Computed values

rVV10 run on MgFePt₂ [P4/mmm], -0.5% biaxial strain in the (001) plane finished: D(E) averaged from about 0.2 eV below to about 0.2 eV above EF = 0.519 states/eV per atom, average Fermi velocity = 5.076 10⁵ m/s, near-EF spin polarization = -44.04 %, max. atomic spin moment ms = 3.066 μ_B, strain energy Es = 0.539 meV atom⁻¹, mean in-plane stress (negative in compression) = -1.052 GPa
PBEsol+D4 run on H₃SBr [R3m], +3% uniaxial strain along [1-100], other dimensions held (remark: without LO-TO splitting) finished: highest phonon wavenumber at q = 0 (without LO–TO splitting) = 2029 cm-1